| Formula | System | Method | Remark | Result |
|---|---|---|---|---|
| HCOO on Ru(0001) with 5.9 preadsorbed CO per nm² | surface cell area 1.02 nm² | optB88-vdW//rev-vdW-DF2 | the same calculation in rev-vdW-DF2 missed its lab check on clean surfaces | formation energy (against H2O(g), CH4(g) and H2(g)) 0.53 eV; change in adsorption energy from the clean surface (positive if weaker) -0.01 eV |
| Cl_i in a-In-Zn-O (In:Zn = 1:3) | at a site where it rests at charge -1 as a chloride ion, with Cl bonded to Zn at 2.43 Å, Zn at 2.71 Å, Zn at 2.72 Å, In at 2.79 Å, Fermi level at the conduction band minimum, against ½Cl2 | HSE06 | a learned potential made the glass; not checked against measurements; one site in one model; includes a lasting rearrangement of the glass | formation energy (charge -1) -0.17 eV |
| CCCHCO/Ir(100) | - | RPBE//rev-vdW-DF2 | the same calculation in rev-vdW-DF2 missed its lab check | formation energy (against CH4(g), H2O(g) and H2(g)) 6.02 eV |
| SiHI2 adsorbed on Si-terminated IrSi(011) (b < a < c) precovered with 8.9 Cl nm⁻² | surface cell area 1.57 nm² | RPBE//rev-vdW-DF2 | the same calculation in rev-vdW-DF2 missed its lab check on clean surfaces | formation energy (against HI(g), SiH4(g) and H2(g)) -0.23 eV |